According to r2SCAN meta-GGA, MgCu<sub>4</sub>Si<sub>2</sub> (magnesium copper silicide) (space group R-3m, no. 166) has an unscreened free-electron (Drude) plasma energy of 7.01 eV, a lowest unscreened intraband plasma energy over electric-field directions of 6.51 eV, a lowest plasmon energy ħω_pl of 16.35 eV, a localized surface plasmon resonance quality factor −ε<sub>1</sub>/ε<sub>2</sub> at 633 nm of 0.05, an absorptance averaged over the solar spectrum in the opaque limit of 36 % and a VLT (10 nm film) of 25 %. At the r2SCAN meta-GGA level, YPd<sub>2</sub>Ge<sub>2</sub> (yttrium palladium germanide) (space group I4/mmm, no. 139) shows an Y 4d electron count per atom (filled states) of 2.0, a centroid of the occupied Y 4d PDOS (E<sub>F</sub> = 0) of -2.46 eV, a Pd 4d electron count per atom (filled states) of 9.3, a centroid of the occupied Pd 4d PDOS (E<sub>F</sub> = 0) of -3.59 eV, a Ge 4s electron count per atom (filled states) of 1.3 and a centroid of the occupied Ge 4s PDOS (E<sub>F</sub> = 0) of -9.36 eV. According to r²SCAN+rVV10, HgNiPaSe<sub>3</sub> (mercury nickel protactinium selenide) (space group P-1, no. 2) has a nickel electric field gradient (V<sub>zz</sub>) of 4.24 ×10²¹ V/m², an EFG asymmetry parameter η at the Ni site of 0.62, an abs(C<sub>Q</sub>) for Ni of 16.6 MHz and a highest-frequency Ni NQR line of 8.84 MHz. According to r2SCAN meta-GGA, the Hf-Zr-Co compound HfZr<sub>5</sub>Co<sub>6</sub> (space group Immm, no. 71) has a Hf magnetic moment of -0.21 μB.